DFT results

Y2CuInTe4 in Cmcm; r²SCAN+rVV10; n-type DOS effective mass 1.1 mₑ; effective DOS Nc (T = 300 K) 2.8e+19 cm^-3; CB1–CB2 separation 0.00 eV; hole effective mass mp* 0.56 mₑ; density-of-states mass md* for holes 0.62 mₑ; effective density of states for holes at T = 300 K 1.2e+19 cm^-3
K₃Sc₂Se₆Y in C2/m, no. 12; r²SCAN+rVV10; n-type DOS effective mass 1.7 mₑ; effective DOS Nc (T = 300 K) 5.4e+19 cm^-3; CB1–CB2 separation 0.22 eV; hole effective mass mp* 0.65 mₑ; density-of-states mass md* for holes 1.3 mₑ; effective density of states for holes at T = 300 K 3.6e+19 cm^-3
Tl3Tb2SbSe6 in C2/m; r²SCAN+rVV10; n-type DOS effective mass 0.27 mₑ; effective DOS Nc (T = 300 K) 3.6e+18 cm^-3; CB1–CB2 separation 0.77 eV; hole effective mass mp* 0.40 mₑ; density-of-states mass md* for holes 0.41 mₑ; effective density of states for holes at T = 300 K 6.7e+18 cm^-3
IO₄Sc₃ in Cmcm, no. 63; r2SCAN meta-GGA; n-type DOS effective mass 2.3 mₑ; effective DOS Nc (T = 300 K) 8.7e+19 cm^-3; CB1–CB2 separation 0.04 eV; hole effective mass mp* 1.5 mₑ; density-of-states mass md* for holes 4.0 mₑ; effective density of states for holes at T = 300 K 2e+20 cm^-3
CrF₄O₂ in P1̄, no. 2; r²SCAN+rVV10; n-type DOS effective mass 12 mₑ; effective DOS Nc (T = 300 K) 1.1e+21 cm^-3; energy offset of the next same-spin conduction band 1.72 eV; hole effective mass mp* 11 mₑ; density-of-states mass md* for holes 20 mₑ; effective density of states for holes at T = 300 K 2.2e+21 cm^-3
F₆NaRb₅ in C2/m, no. 12; r2SCAN meta-GGA; n-type DOS effective mass 0.50 mₑ; effective DOS Nc (T = 300 K) 8.8e+18 cm^-3; CB1–CB2 separation 2.18 eV; hole effective mass mp* 6.6 mₑ; density-of-states mass md* for holes 25 mₑ; effective density of states for holes at T = 300 K 3.1e+21 cm^-3
BeCl₆Mg₂ in C2/c, no. 15; r²SCAN+rVV10; n-type DOS effective mass 0.45 mₑ; effective DOS Nc (T = 300 K) 7.6e+18 cm^-3; CB1–CB2 separation 1.05 eV; hole effective mass mp* 6.2 mₑ; density-of-states mass md* for holes 6.8 mₑ; effective density of states for holes at T = 300 K 4.5e+20 cm^-3
double perovskite Ba₂MgO₆W; r2SCAN meta-GGA; n-type DOS effective mass 3.0 mₑ; effective DOS Nc (T = 300 K) 1.3e+20 cm^-3; CB1–CB2 separation 0.73 eV; hole effective mass mp* 2.3 mₑ; density-of-states mass md* for holes 7.5 mₑ; effective density of states for holes at T = 300 K 5.2e+20 cm^-3